1. Au8Ge3Bi3 in C2/m: r2SCAN meta-GGA average Bader volume of Au 22.3 Å^3, average Bader volume of Ge 16.8 Å^3, average Bader volume of Bi 25.1 Å^3
2. Sr2IrO4 in I4/mmm: r2SCAN meta-GGA average Bader volume of Sr 16.4 Å^3, average Bader volume of Ir 11.4 Å^3, average Bader volume of O 13.2 Å^3
3. Ti2Ir in I4/mmm, no. 139: r2SCAN meta-GGA average Bader volume of Ti 11.3 Å^3, average Bader volume of Ir 22.4 Å^3
4. Rb4Y3UTe8 in R-3m, no. 166: r2SCAN+rVV10 average Bader volume of Rb 29.7 Å^3, average Bader volume of Y 16.8 Å^3, average Bader volume of U 24.4 Å^3, average Bader volume of Te 50.6 Å^3
5. Y3MgRhIr2Sn2 in Amm2, no. 38: r2SCAN meta-GGA average Bader volume of Y 15.3 Å^3, average Bader volume of Mg 7.1 Å^3, average Bader volume of Rh 26.8 Å^3, average Bader volume of Ir 31.8 Å^3, average Bader volume of Sn 22.7 Å^3
6. InSn4As5 in R3m, no. 160: r2SCAN+rVV10 average Bader volume of In 22.6 Å^3, average Bader volume of Sn 31.5 Å^3, average Bader volume of As 33.7 Å^3
7. MgMnPt6 in P4/mmm, no. 123: r2SCAN meta-GGA average Bader volume of Mg 4.9 Å^3, average Bader volume of Mn 9.5 Å^3, average Bader volume of Pt 17.7 Å^3
8. C11H11Cl2N3O3 in P-1, no. 2: r2SCAN+rVV10 average Bader volume of C 8.2 Å^3, average Bader volume of H 5.5 Å^3, average Bader volume of O 18.1 Å^3, average Bader volume of N 12.5 Å^3, average Bader volume of Cl 29.0 Å^3
9. Mg6Au2Al in Immm, no. 71: r2SCAN meta-GGA average Bader volume of Mg 8.5 Å^3, average Bader volume of Au 45.5 Å^3, average Bader volume of Al 43.9 Å^3
10. LaCo3 in R-3m, no. 166: r2SCAN meta-GGA average Bader volume of La 23.8 Å^3, average Bader volume of Co 16.2 Å^3
11. Sc2AuAlC in P4/mmm, no. 123: r2SCAN meta-GGA average Bader volume of Sc 10.6 Å^3, average Bader volume of Au 32.4 Å^3, average Bader volume of Al 8.9 Å^3, average Bader volume of C 18.1 Å^3
12. Y6Ru5Au in Immm, no. 71: r2SCAN meta-GGA average Bader volume of Y 14.5 Å^3, average Bader volume of Ru 25.3 Å^3, average Bader volume of Au 27.1 Å^3